{"compound": "gaseous SbO(OH)2", "system": "name: dihydroxooxoantimony", "method": "binary-encounter-Bethe (BEB) theory on G0W0 levels//ωB97X-D3(BJ)", "remark": "not checked against measurements", "Maxwell-averaged electron ionisation rate coefficient ⟨σv⟩ at T_e = 2 eV [m³/s]": 1.4e-16, "Maxwell-averaged electron ionisation rate coefficient ⟨σv⟩ at T_e = 3 eV [m³/s]": 1.4e-15, "Maxwell-averaged electron ionisation rate coefficient ⟨σv⟩ at T_e = 5 eV [m³/s]": 1e-14, "Maxwell-averaged electron ionisation rate coefficient ⟨σv⟩ at T_e = 10 eV [m³/s]": 5.8e-14}
{"compound": "gaseous WHF2", "system": "name: difluorohydridotungsten", "method": "binary-encounter-Bethe (BEB) theory on G0W0 levels//ωB97X-D3(BJ)", "remark": "not checked against measurements; a ground state's spin is unsure", "Maxwell-averaged electron ionisation rate coefficient ⟨σv⟩ at T_e = 2 eV [m³/s]": 2.7e-16, "Maxwell-averaged electron ionisation rate coefficient ⟨σv⟩ at T_e = 3 eV [m³/s]": 1.9e-15, "Maxwell-averaged electron ionisation rate coefficient ⟨σv⟩ at T_e = 5 eV [m³/s]": 1.1e-14, "Maxwell-averaged electron ionisation rate coefficient ⟨σv⟩ at T_e = 10 eV [m³/s]": 5.5e-14}
{"compound": "gaseous CuCl(NMe3)", "system": "name: chloro(trimethylamine)copper", "method": "binary-encounter-Bethe (BEB) theory on Hartree-Fock orbitals with an ωB97M-V threshold", "remark": "not checked against measurements; its ionization threshold is unsure", "Maxwell-averaged electron ionisation rate coefficient ⟨σv⟩ at T_e = 2 eV [m³/s]": 4.1e-16, "Maxwell-averaged electron ionisation rate coefficient ⟨σv⟩ at T_e = 3 eV [m³/s]": 3e-15, "Maxwell-averaged electron ionisation rate coefficient ⟨σv⟩ at T_e = 5 eV [m³/s]": 1.9e-14, "Maxwell-averaged electron ionisation rate coefficient ⟨σv⟩ at T_e = 10 eV [m³/s]": 9.9e-14}
{"compound": "gaseous SiF(NCO)", "system": "name: fluoro(isocyanato)silicon", "method": "binary-encounter-Bethe (BEB) theory on G0W0 levels//ωB97X-D3(BJ)", "remark": "not checked against measurements", "Maxwell-averaged electron ionisation rate coefficient ⟨σv⟩ at T_e = 2 eV [m³/s]": 1.3e-16, "Maxwell-averaged electron ionisation rate coefficient ⟨σv⟩ at T_e = 3 eV [m³/s]": 1.2e-15, "Maxwell-averaged electron ionisation rate coefficient ⟨σv⟩ at T_e = 5 eV [m³/s]": 8.7e-15, "Maxwell-averaged electron ionisation rate coefficient ⟨σv⟩ at T_e = 10 eV [m³/s]": 5e-14}
{"compound": "gaseous TiBr", "system": "name: titanium monobromide", "method": "binary-encounter-Bethe (BEB) theory on G0W0 levels//ωB97X-D3(BJ)", "remark": "not checked against measurements", "Maxwell-averaged electron ionisation rate coefficient ⟨σv⟩ at T_e = 2 eV [m³/s]": 1e-15, "Maxwell-averaged electron ionisation rate coefficient ⟨σv⟩ at T_e = 3 eV [m³/s]": 5.6e-15, "Maxwell-averaged electron ionisation rate coefficient ⟨σv⟩ at T_e = 5 eV [m³/s]": 2.5e-14, "Maxwell-averaged electron ionisation rate coefficient ⟨σv⟩ at T_e = 10 eV [m³/s]": 9.5e-14}
{"compound": "gaseous Zr(NEt2)2", "system": "name: bis(diethylamido)zirconium", "method": "binary-encounter-Bethe (BEB) theory on G0W0 levels//ωB97X-D3(BJ)", "remark": "not checked against measurements; a ground state's spin is unsure; spin-contaminated", "Maxwell-averaged electron ionisation rate coefficient ⟨σv⟩ at T_e = 2 eV [m³/s]": 4.6e-15, "Maxwell-averaged electron ionisation rate coefficient ⟨σv⟩ at T_e = 3 eV [m³/s]": 1.9e-14, "Maxwell-averaged electron ionisation rate coefficient ⟨σv⟩ at T_e = 5 eV [m³/s]": 7.6e-14, "Maxwell-averaged electron ionisation rate coefficient ⟨σv⟩ at T_e = 10 eV [m³/s]": 3e-13}
{"compound": "gaseous Nb(NEt2)", "system": "name: (diethylamido)niobium", "method": "binary-encounter-Bethe (BEB) theory on G0W0 levels//ωB97X-D3(BJ)", "remark": "not checked against measurements", "Maxwell-averaged electron ionisation rate coefficient ⟨σv⟩ at T_e = 2 eV [m³/s]": 3.2e-15, "Maxwell-averaged electron ionisation rate coefficient ⟨σv⟩ at T_e = 3 eV [m³/s]": 1.4e-14, "Maxwell-averaged electron ionisation rate coefficient ⟨σv⟩ at T_e = 5 eV [m³/s]": 5.5e-14, "Maxwell-averaged electron ionisation rate coefficient ⟨σv⟩ at T_e = 10 eV [m³/s]": 2e-13}
{"compound": "gaseous GaBr2", "system": "name: gallium dibromide", "method": "binary-encounter-Bethe (BEB) theory on G0W0 levels//ωB97X-D3(BJ)", "remark": "not checked against measurements", "Maxwell-averaged electron ionisation rate coefficient ⟨σv⟩ at T_e = 2 eV [m³/s]": 4.6e-16, "Maxwell-averaged electron ionisation rate coefficient ⟨σv⟩ at T_e = 3 eV [m³/s]": 3.6e-15, "Maxwell-averaged electron ionisation rate coefficient ⟨σv⟩ at T_e = 5 eV [m³/s]": 2.1e-14, "Maxwell-averaged electron ionisation rate coefficient ⟨σv⟩ at T_e = 10 eV [m³/s]": 9.7e-14}
{"compound": "gaseous InI", "system": "name: indium monoiodide", "method": "binary-encounter-Bethe (BEB) theory on G0W0 levels//ωB97X-D3(BJ)", "remark": "not checked against measurements", "Maxwell-averaged electron ionisation rate coefficient ⟨σv⟩ at T_e = 2 eV [m³/s]": 9.1e-16, "Maxwell-averaged electron ionisation rate coefficient ⟨σv⟩ at T_e = 3 eV [m³/s]": 5.6e-15, "Maxwell-averaged electron ionisation rate coefficient ⟨σv⟩ at T_e = 5 eV [m³/s]": 2.7e-14, "Maxwell-averaged electron ionisation rate coefficient ⟨σv⟩ at T_e = 10 eV [m³/s]": 1e-13}
{"compound": "gaseous CrO2(OiPr)2", "system": "name: diisopropoxodioxochromium", "method": "binary-encounter-Bethe (BEB) theory on Hartree-Fock orbitals with an ωB97M-V threshold", "remark": "not checked against measurements; its ionization threshold is unsure", "Maxwell-averaged electron ionisation rate coefficient ⟨σv⟩ at T_e = 2 eV [m³/s]": 1.9e-16, "Maxwell-averaged electron ionisation rate coefficient ⟨σv⟩ at T_e = 3 eV [m³/s]": 2.1e-15, "Maxwell-averaged electron ionisation rate coefficient ⟨σv⟩ at T_e = 5 eV [m³/s]": 1.8e-14, "Maxwell-averaged electron ionisation rate coefficient ⟨σv⟩ at T_e = 10 eV [m³/s]": 1.2e-13}
{"compound": "gaseous HfMe", "system": "name: methylhafnium", "method": "binary-encounter-Bethe (BEB) theory on Hartree-Fock orbitals with an ωB97M-V threshold", "remark": "not checked against measurements; its ionization threshold is unsure", "Maxwell-averaged electron ionisation rate coefficient ⟨σv⟩ at T_e = 2 eV [m³/s]": 2.4e-15, "Maxwell-averaged electron ionisation rate coefficient ⟨σv⟩ at T_e = 3 eV [m³/s]": 1e-14, "Maxwell-averaged electron ionisation rate coefficient ⟨σv⟩ at T_e = 5 eV [m³/s]": 3.6e-14}
{"compound": "gaseous Ta(SiCl3)Cl4", "system": "name: tetrachloro(trichlorosilyl)tantalum", "method": "binary-encounter-Bethe (BEB) theory on G0W0 levels//ωB97X-D3(BJ)", "remark": "not checked against measurements", "Maxwell-averaged electron ionisation rate coefficient ⟨σv⟩ at T_e = 2 eV [m³/s]": 5.7e-16, "Maxwell-averaged electron ionisation rate coefficient ⟨σv⟩ at T_e = 3 eV [m³/s]": 5.6e-15, "Maxwell-averaged electron ionisation rate coefficient ⟨σv⟩ at T_e = 5 eV [m³/s]": 4e-14, "Maxwell-averaged electron ionisation rate coefficient ⟨σv⟩ at T_e = 10 eV [m³/s]": 2.2e-13}
{"compound": "gaseous Fe(CO)3(N2)", "system": "name: tricarbonyl(dinitrogen)iron", "method": "binary-encounter-Bethe (BEB) theory on G0W0 levels//ωB97X-D3(BJ)", "remark": "not checked against measurements", "Maxwell-averaged electron ionisation rate coefficient ⟨σv⟩ at T_e = 2 eV [m³/s]": 5.9e-16, "Maxwell-averaged electron ionisation rate coefficient ⟨σv⟩ at T_e = 3 eV [m³/s]": 3.4e-15, "Maxwell-averaged electron ionisation rate coefficient ⟨σv⟩ at T_e = 5 eV [m³/s]": 1.9e-14, "Maxwell-averaged electron ionisation rate coefficient ⟨σv⟩ at T_e = 10 eV [m³/s]": 9.6e-14}
{"compound": "gaseous Re(NMe2)", "system": "name: (dimethylamido)rhenium", "method": "binary-encounter-Bethe (BEB) theory on G0W0 levels//ωB97X-D3(BJ)", "remark": "not checked against measurements", "Maxwell-averaged electron ionisation rate coefficient ⟨σv⟩ at T_e = 2 eV [m³/s]": 1.9e-15, "Maxwell-averaged electron ionisation rate coefficient ⟨σv⟩ at T_e = 3 eV [m³/s]": 9.1e-15, "Maxwell-averaged electron ionisation rate coefficient ⟨σv⟩ at T_e = 5 eV [m³/s]": 3.9e-14, "Maxwell-averaged electron ionisation rate coefficient ⟨σv⟩ at T_e = 10 eV [m³/s]": 1.5e-13}
{"compound": "gaseous AsN", "system": "name: arsenic mononitride", "method": "binary-encounter-Bethe (BEB) theory on Hartree-Fock orbitals with an ωB97M-V threshold", "remark": "not checked against measurements", "Maxwell-averaged electron ionisation rate coefficient ⟨σv⟩ at T_e = 2 eV [m³/s]": 1.6e-16, "Maxwell-averaged electron ionisation rate coefficient ⟨σv⟩ at T_e = 3 eV [m³/s]": 1.4e-15, "Maxwell-averaged electron ionisation rate coefficient ⟨σv⟩ at T_e = 5 eV [m³/s]": 8.9e-15}
{"compound": "gaseous RuClBr", "system": "name: bromochlororuthenium", "method": "binary-encounter-Bethe (BEB) theory on G0W0 levels//ωB97X-D3(BJ)", "remark": "not checked against measurements", "Maxwell-averaged electron ionisation rate coefficient ⟨σv⟩ at T_e = 2 eV [m³/s]": 4e-16, "Maxwell-averaged electron ionisation rate coefficient ⟨σv⟩ at T_e = 3 eV [m³/s]": 3.4e-15, "Maxwell-averaged electron ionisation rate coefficient ⟨σv⟩ at T_e = 5 eV [m³/s]": 2.2e-14, "Maxwell-averaged electron ionisation rate coefficient ⟨σv⟩ at T_e = 10 eV [m³/s]": 1e-13}
{"compound": "gaseous Hf(OMe)4(thf)", "system": "name: tetramethoxo(tetrahydrofuran)hafnium", "method": "binary-encounter-Bethe (BEB) theory on G0W0 levels//ωB97X-D3(BJ)", "remark": "not checked against measurements", "Maxwell-averaged electron ionisation rate coefficient ⟨σv⟩ at T_e = 2 eV [m³/s]": 8.6e-16, "Maxwell-averaged electron ionisation rate coefficient ⟨σv⟩ at T_e = 3 eV [m³/s]": 7e-15, "Maxwell-averaged electron ionisation rate coefficient ⟨σv⟩ at T_e = 5 eV [m³/s]": 4.7e-14, "Maxwell-averaged electron ionisation rate coefficient ⟨σv⟩ at T_e = 10 eV [m³/s]": 2.5e-13}
{"compound": "gaseous GaCl3(AsH3)", "system": "name: (arsine)trichlorogallium", "method": "binary-encounter-Bethe (BEB) theory on G0W0 levels//ωB97X-D3(BJ)", "remark": "not checked against measurements", "Maxwell-averaged electron ionisation rate coefficient ⟨σv⟩ at T_e = 2 eV [m³/s]": 3.7e-16, "Maxwell-averaged electron ionisation rate coefficient ⟨σv⟩ at T_e = 3 eV [m³/s]": 3.5e-15, "Maxwell-averaged electron ionisation rate coefficient ⟨σv⟩ at T_e = 5 eV [m³/s]": 2.5e-14, "Maxwell-averaged electron ionisation rate coefficient ⟨σv⟩ at T_e = 10 eV [m³/s]": 1.3e-13}
{"compound": "gaseous MoH2", "system": "name: molybdenum dihydride", "method": "binary-encounter-Bethe (BEB) theory on G0W0 levels//ωB97X-D3(BJ)", "remark": "not checked against measurements", "Maxwell-averaged electron ionisation rate coefficient ⟨σv⟩ at T_e = 2 eV [m³/s]": 6.1e-16, "Maxwell-averaged electron ionisation rate coefficient ⟨σv⟩ at T_e = 3 eV [m³/s]": 3.8e-15, "Maxwell-averaged electron ionisation rate coefficient ⟨σv⟩ at T_e = 5 eV [m³/s]": 1.9e-14, "Maxwell-averaged electron ionisation rate coefficient ⟨σv⟩ at T_e = 10 eV [m³/s]": 7.4e-14}
{"compound": "gaseous RuCl3", "system": "name: ruthenium trichloride", "method": "binary-encounter-Bethe (BEB) theory on Hartree-Fock orbitals with an ωB97M-V threshold", "remark": "not checked against measurements", "Maxwell-averaged electron ionisation rate coefficient ⟨σv⟩ at T_e = 2 eV [m³/s]": 1.8e-16, "Maxwell-averaged electron ionisation rate coefficient ⟨σv⟩ at T_e = 3 eV [m³/s]": 1.9e-15}
{"compound": "gaseous Ru(CO)2(NH3)", "system": "name: amminedicarbonylruthenium", "method": "binary-encounter-Bethe (BEB) theory on G0W0 levels//ωB97X-D3(BJ)", "remark": "not checked against measurements", "Maxwell-averaged electron ionisation rate coefficient ⟨σv⟩ at T_e = 2 eV [m³/s]": 1.8e-15, "Maxwell-averaged electron ionisation rate coefficient ⟨σv⟩ at T_e = 3 eV [m³/s]": 8.6e-15, "Maxwell-averaged electron ionisation rate coefficient ⟨σv⟩ at T_e = 5 eV [m³/s]": 3.7e-14, "Maxwell-averaged electron ionisation rate coefficient ⟨σv⟩ at T_e = 10 eV [m³/s]": 1.4e-13}
{"compound": "gaseous ZrH(iPr)3", "system": "name: hydridotriisopropylzirconium", "method": "binary-encounter-Bethe (BEB) theory on Hartree-Fock orbitals with an ωB97M-V threshold", "remark": "not checked against measurements", "Maxwell-averaged electron ionisation rate coefficient ⟨σv⟩ at T_e = 2 eV [m³/s]": 1.1e-15, "Maxwell-averaged electron ionisation rate coefficient ⟨σv⟩ at T_e = 3 eV [m³/s]": 7.5e-15, "Maxwell-averaged electron ionisation rate coefficient ⟨σv⟩ at T_e = 5 eV [m³/s]": 4.4e-14, "Maxwell-averaged electron ionisation rate coefficient ⟨σv⟩ at T_e = 10 eV [m³/s]": 2.1e-13}
{"compound": "gaseous Bi(OtBu)3", "system": "name: tris(tert-butoxo)bismuth", "method": "binary-encounter-Bethe (BEB) theory on G0W0 levels//ωB97X-D3(BJ)", "remark": "not checked against measurements", "Maxwell-averaged electron ionisation rate coefficient ⟨σv⟩ at T_e = 2 eV [m³/s]": 9.8e-16, "Maxwell-averaged electron ionisation rate coefficient ⟨σv⟩ at T_e = 3 eV [m³/s]": 8.4e-15, "Maxwell-averaged electron ionisation rate coefficient ⟨σv⟩ at T_e = 5 eV [m³/s]": 5.7e-14, "Maxwell-averaged electron ionisation rate coefficient ⟨σv⟩ at T_e = 10 eV [m³/s]": 3.1e-13}
{"compound": "gaseous Ni(CO)2(CNMe)", "system": "name: dicarbonyl(methyl isocyanide)nickel", "method": "binary-encounter-Bethe (BEB) theory on G0W0 levels//ωB97X-D3(BJ)", "remark": "not checked against measurements", "Maxwell-averaged electron ionisation rate coefficient ⟨σv⟩ at T_e = 2 eV [m³/s]": 8.5e-16, "Maxwell-averaged electron ionisation rate coefficient ⟨σv⟩ at T_e = 3 eV [m³/s]": 4.6e-15, "Maxwell-averaged electron ionisation rate coefficient ⟨σv⟩ at T_e = 5 eV [m³/s]": 2.3e-14, "Maxwell-averaged electron ionisation rate coefficient ⟨σv⟩ at T_e = 10 eV [m³/s]": 1.1e-13}
{"compound": "gaseous LaH(NHMe)2", "system": "name: hydridobis(methylamido)lanthanum", "method": "binary-encounter-Bethe (BEB) theory on G0W0 levels//ωB97X-D3(BJ)", "remark": "not checked against measurements", "Maxwell-averaged electron ionisation rate coefficient ⟨σv⟩ at T_e = 2 eV [m³/s]": 1.4e-15, "Maxwell-averaged electron ionisation rate coefficient ⟨σv⟩ at T_e = 3 eV [m³/s]": 8e-15, "Maxwell-averaged electron ionisation rate coefficient ⟨σv⟩ at T_e = 5 eV [m³/s]": 3.9e-14, "Maxwell-averaged electron ionisation rate coefficient ⟨σv⟩ at T_e = 10 eV [m³/s]": 1.6e-13}
{"compound": "gaseous CFCl", "system": "name: chlorofluoromethylene", "method": "binary-encounter-Bethe (BEB) theory on G0W0 levels//ωB97X-D3(BJ)", "remark": "not checked against measurements", "Maxwell-averaged electron ionisation rate coefficient ⟨σv⟩ at T_e = 2 eV [m³/s]": 7.7e-17, "Maxwell-averaged electron ionisation rate coefficient ⟨σv⟩ at T_e = 3 eV [m³/s]": 7.8e-16, "Maxwell-averaged electron ionisation rate coefficient ⟨σv⟩ at T_e = 5 eV [m³/s]": 6e-15, "Maxwell-averaged electron ionisation rate coefficient ⟨σv⟩ at T_e = 10 eV [m³/s]": 3.5e-14}
{"compound": "gaseous Si(iBu)F3", "system": "name: trifluoro(isobutyl)silane", "method": "binary-encounter-Bethe (BEB) theory on G0W0 levels//ωB97X-D3(BJ)", "remark": "not checked against measurements", "Maxwell-averaged electron ionisation rate coefficient ⟨σv⟩ at T_e = 2 eV [m³/s]": 1.3e-16, "Maxwell-averaged electron ionisation rate coefficient ⟨σv⟩ at T_e = 3 eV [m³/s]": 1.5e-15, "Maxwell-averaged electron ionisation rate coefficient ⟨σv⟩ at T_e = 5 eV [m³/s]": 1.4e-14, "Maxwell-averaged electron ionisation rate coefficient ⟨σv⟩ at T_e = 10 eV [m³/s]": 9e-14}
{"compound": "gaseous BaCl", "system": "name: barium monochloride", "method": "binary-encounter-Bethe (BEB) theory on G0W0 levels//ωB97X-D3(BJ)", "remark": "not checked against measurements; too low, as an outer core shell is left out", "Maxwell-averaged electron ionisation rate coefficient ⟨σv⟩ at T_e = 2 eV [m³/s]": 5.6e-15, "Maxwell-averaged electron ionisation rate coefficient ⟨σv⟩ at T_e = 3 eV [m³/s]": 1.8e-14, "Maxwell-averaged electron ionisation rate coefficient ⟨σv⟩ at T_e = 5 eV [m³/s]": 5.2e-14, "Maxwell-averaged electron ionisation rate coefficient ⟨σv⟩ at T_e = 10 eV [m³/s]": 1.4e-13}
{"compound": "gaseous Mg(EtCp)2", "system": "name: bis(ethylcyclopentadienyl)magnesium", "method": "binary-encounter-Bethe (BEB) theory on G0W0 levels//ωB97X-D3(BJ)", "remark": "not checked against measurements", "Maxwell-averaged electron ionisation rate coefficient ⟨σv⟩ at T_e = 2 eV [m³/s]": 1.8e-15, "Maxwell-averaged electron ionisation rate coefficient ⟨σv⟩ at T_e = 3 eV [m³/s]": 1.1e-14, "Maxwell-averaged electron ionisation rate coefficient ⟨σv⟩ at T_e = 5 eV [m³/s]": 6.2e-14, "Maxwell-averaged electron ionisation rate coefficient ⟨σv⟩ at T_e = 10 eV [m³/s]": 2.9e-13}
{"compound": "gaseous Cr(CO)4(PMe3)", "system": "name: tetracarbonyl(trimethylphosphine)chromium", "method": "binary-encounter-Bethe (BEB) theory on G0W0 levels//ωB97X-D3(BJ)", "remark": "not checked against measurements", "Maxwell-averaged electron ionisation rate coefficient ⟨σv⟩ at T_e = 2 eV [m³/s]": 1.3e-15, "Maxwell-averaged electron ionisation rate coefficient ⟨σv⟩ at T_e = 3 eV [m³/s]": 7.4e-15, "Maxwell-averaged electron ionisation rate coefficient ⟨σv⟩ at T_e = 5 eV [m³/s]": 4e-14, "Maxwell-averaged electron ionisation rate coefficient ⟨σv⟩ at T_e = 10 eV [m³/s]": 2e-13}
{"compound": "gaseous Se(NEtMe)(OH)", "system": "name: (ethylmethylamido)(hydroxo)selenium", "method": "binary-encounter-Bethe (BEB) theory on G0W0 levels//ωB97X-D3(BJ)", "remark": "not checked against measurements", "Maxwell-averaged electron ionisation rate coefficient ⟨σv⟩ at T_e = 2 eV [m³/s]": 6.1e-16, "Maxwell-averaged electron ionisation rate coefficient ⟨σv⟩ at T_e = 3 eV [m³/s]": 4.2e-15, "Maxwell-averaged electron ionisation rate coefficient ⟨σv⟩ at T_e = 5 eV [m³/s]": 2.5e-14, "Maxwell-averaged electron ionisation rate coefficient ⟨σv⟩ at T_e = 10 eV [m³/s]": 1.2e-13}